{"formula": "hydroxylated wurtzite ZnO(0001), with 5.6 bridging OH per nm²", "case": "surface Zn atom (bonded to 3 O, and to N of the adsorbate; 1.1 Å below the adsorbate-free surface's top heavy atom) beside the adsorbed product of the step O-H* + Sn(iPr)(NMe2)3 → O-Sn(iPr)(NMe2)2* + HNMe2, coverage 0.92 per nm²", "xc": "r2SCAN on r2SCAN+rVV10 geometries", "remark": "the slab has an unscreened polarization field; the product may have lower forms", "Zn Bader charge (ground state) [e]": 1.27, "Q_Bader of Zn (final state, incl. core-hole charge) [e]": 1.84}